We ran HSE06 with spin-orbit coupling on ThNiSn (F-43m) and found that its energy gap E_g from HSE06 with spin-orbit interaction is 0.20 eV and its signed inversion gap at the HSE06 level (positive if normal, negative if inverted) is 0.27 eV.